crystal & space group & case & method & remark & result \\
\hline
tetragonal SrTiO3 & I4/mcm & W on Ti's site, charge +1, spin 1/2, about C1 symmetry, nucleus: Ti with 6 O at 1.88 to 2.02 Å, 3.92 Å from the atom with the most spin & r2SCAN on HSE06 geometries & not checked against measurements; some of the distortion may be the host's own & quadrupole coupling eQVzz/h of ⁴⁷Ti -3.11 MHz \\
gallium antimonide & F-43m, no. 216 & relaxed shear on the (111) plane in the [11-2] direction at a fixed hydrostatic pressure of −2 GPa, stress and strain measured from equilibrium at that pressure & RPBE & - & true shear stress (at 21% shear strain) 3.15 GPa; true shear stress (at 24.5% shear strain) 3.37 GPa; true shear stress (at 28% shear strain) 3.51 GPa; true shear stress (at 31.5% shear strain) 3.57 GPa; true shear stress (at 35% shear strain) 3.58 GPa; true shear stress (at 38.5% shear strain) 3.55 GPa \\
thermal ALD of TiN on N/Ti-terminated TiN(100) from Ti(CH3)2Cp2, then (CH3)2NNH2 & - & doses: 10 Pa for 2 s then 100 Pa for 10 s, with 5 s purges & a mean-field microkinetic model on rev-vdW-DF2 (worse than guessing on published processes) & this model missed its lab check; the model lacks some of a nitride's states, so a lack of growth may be false; the model has no sink for the precursor's carbon, so any that stays limits growth; no growth of TiN; that may be false, as this functional puts deposition too far uphill & net N growth per cycle (100 °C) 0.00 atoms/nm²; net Ti growth per cycle (100 °C) 0.00 atoms/nm²; net N growth per cycle (200 °C) 0.00 atoms/nm²; net Ti growth per cycle (200 °C) 0.00 atoms/nm² \\
aqueous Si-N scission of SiH(OH)2-NHSiH3 (SiN cluster model) by 2 HF & - & 3 extra explicit H2O, [preassociated etchant] = 1 M, associative mechanism & ωB97M-V/SMD//B3LYP-D4 & this method missed its lab check & electronic energy of the reactant complex relative to the separated reactants -43.2 kJ/mol; electronic energy of the first transition state relative to the separated reactants (Si-F forms) -22.2 kJ/mol; electronic energy of the intermediate relative to the separated reactants (adduct) -92.0 kJ/mol; electronic energy of the second transition state relative to the separated reactants (Si-N breaks) -69.0 kJ/mol; electronic energy of the product complex relative to the separated reactants -116.7 kJ/mol \\
hydroxylated α-cristobalite SiO2(101) (single silanols, 4.9 OH/nm²) & - & band of the antisymmetric C-H stretch of CH3 bonded to Si (6 modes per cell) at the reacting site before the step O-SiMe3* + HfCl4 → O-HfCl3* + SiMe3Cl (earlier: SiMe3(NMe2) binds at O-H and loses NMe2 as HNMe2), supercell cross-section 1.6 nm² & rev-vdW-DF2 & not checked against measurements & infrared intensity (per cell, field normal to the surface) 14 km/mol \\
wet-etch step in which aqueous HF2⁻ breaks the Si-O bond of the SiO2 cluster model SiF3-OSi(OH)3 & - & no further explicit waters, etchant at 1 mol/L, associative path & ωB97M-V/SMD//B3LYP-D4 & this method missed its lab check; with so few waters the barrier may be far off & Gibbs energy barrier at 25 °C (largest rise from the reactants or any minimum reached first) 55.4 kJ/mol; log10 of the Eyring rate per bond in s⁻¹ (25 °C, 1 mol/L of etchant) 3.1; log10 of the second-order Eyring rate constant per bond in L mol⁻¹ s⁻¹ (25 °C, dilute limit) 8.8 \\
gaseous Mo(CF3)Cl5 & - & name: pentachloro(trifluoromethyl)molybdenum & G0W0@ωB97X-D3(BJ)//ωB97X-D3(BJ) & not checked against measurements & binding energy of occupied level 7 (counted from the highest, with levels of like energy grouped) 12.8 eV; binding energy of occupied level 8 (counted from the highest, with levels of like energy grouped) 13.3 eV; binding energy of occupied level 9 (counted from the highest, with levels of like energy grouped) 14.2 eV; binding energy of occupied level 10 (counted from the highest, with levels of like energy grouped) 14.3 eV; binding energy of occupied level 11 (counted from the highest, with levels of like energy grouped) 14.4 eV; binding energy of occupied level 12 (counted from the highest, with levels of like energy grouped) 14.6 eV \\
H at the coincidence interface of W(001) with TiN(001) & - & one solute atom per 0.80 nm², matched at 8:9 surface cells, rotated by 45°, TiN strained by -0.2% and -0.2% & DFT-r2SCAN & not checked against measurements; an idealized interface, with no sites tried inside the TiN & free-surface segregation energy from an interstitial site in bulk W (negative if bound) (solute on the TiN fracture surface) -0.72 eV \\
freestanding ZrO2 membrane with (101) faces and 6 cation layers, derived from the tetragonal P42/nmc polymorph & - & indexed on a 3.6 × 3.6 × 5.2 Å cell, with 2 H2O taken up on each face, doped with 1 Al for Zr and 1 interstitial H per 45 Å² cell, dopants in the outermost cation layer & PBEsol on r2SCAN+rVV10 geometries & not checked against measurements; sensitive to the arrangement of H & change on doping in the vacuum-level step (face near the dopants minus far face) 0.28 eV \\
F-terminated amorphous Al2O3 (7.2 F nm⁻²) & - & I atom (bonded to Si) of intact adsorbed SiH2I2, coverage 0.90 × 10¹⁴ cm⁻² & r2SCAN+rVV10 & one small patch, and a learned potential made the glass; the surface is metastable, as it has a lower form & bond length I-Si 2.42 Å; height above the adsorbate-free surface's top heavy atom 1.0 Å \\
defect-free bcc Mo & - & uniaxial tensile strain perpendicular to (431) at 0 K, no Poisson contraction or shear, minimal cell precluding slip, positive in tension & DFT-r2SCAN & - & normal stress (at 31.5% strain) 44.9 GPa; normal stress (at 33% strain) 44.8 GPa; normal stress (at 36% strain) 44.3 GPa; normal stress (at 39% strain) 43.5 GPa \\
the aqueous cleavage of the Ti-N bond of Ti(OH)3-NH2 (a cluster model of the oxidised surface of a nitride of Ti) by H2O2 (keeping its O-O bond) & - & 3 further explicit waters, etchant at 1 mol/L, a path on which the metal first binds the new group & ωB97M-V/SMD//B3LYP-D4 & this method missed its lab check; includes the metal's uptake of water; the metal may hold too few waters & electronic energy of the fourth transition state relative to the separated reactants (Ti-N breaks) -73.4 kJ/mol \\
gas-phase protolysis Ru(acac)2(CO)2 + HI → Ru(acac)I(CO)2 + Hacac & - & Hacac: acetylacetone (enol), acac: acetylacetonate & transition-state theory with Eckart tunneling on ωB97M-V//ωB97X-D3(BJ) (ωB97X-V for some structures) & this method missed its lab check on rates & log10 of the rate constant in cm³ molecule⁻¹ s⁻¹ (100 °C, high-pressure limit) -21.0; log10 of the rate constant in cm³ molecule⁻¹ s⁻¹ (200 °C, high-pressure limit) -19.4; log10 of the rate constant in cm³ molecule⁻¹ s⁻¹ (300 °C, high-pressure limit) -18.4; log10 of the rate constant in cm³ molecule⁻¹ s⁻¹ (400 °C, high-pressure limit) -17.6 \\
Sn_i in Si-rich a-SiN:H with 13 at.% H & - & charge state 0, averaged over cells & DFT-r2SCAN & not checked against measurements; the glass is a bond-switching model; a lower path may be missing & barrier to migrate 10 Å from its lowest site 4.78 eV \\
4H-SiC & P63mc & Mg on Si's site next to P on C's site, 4H polytype, charge +1, nearly C3v symmetry, local vibrational mode: the 3rd highest of 3, mostly of atoms other than the defect's Mg, 2-fold degenerate, in a phonon gap & RPBE at r2SCAN's lattice & its lab check passed, but had no case like this; the ground state's spin is unsure & harmonic wavenumber (96-site cell, one k-point) 650 cm-1 \\
gaseous WCl5(NiPr2)⁻ & - & doublet, anion of: pentachloro(diisopropylamido)tungsten & ωB97X-D3(BJ) & - & zero-point energy 5.565 eV \\